{"compound": "InS (indium(II) sulfide)", "system": "isolated sheet, bilayer, parallel stacking, S over S", "method": "PBEsol+D3(BJ)", "calculated E_gap [eV]": 1.45}
{"compound": "Zr2TaNbN4", "space_group": "Cm", "system": "superlattice, 1/1 stacking", "method": "r²SCAN", "cell volume per atom [Å^3/atom]": 11.3}
{"compound": "AlInGa2N2As2", "space_group": "Pc", "system": "superlattice, 2/2 stacking", "method": "WC", "formation energy per atom [eV/atom]": -0.36}
{"compound": "WS2 (tungsten(IV) sulfide)", "system": "isolated sheet, bilayer, parallel stacking, S over S", "method": "r2SCAN+rVV10", "electron affinity [eV]": 3.98}